First-principles data

Calculations on rhombohedral MnMo2O7 (No. 148) with r²SCAN+U yield a ρ of 3.03 g/cc and an energy relative to competing phases of 30 meV per atom.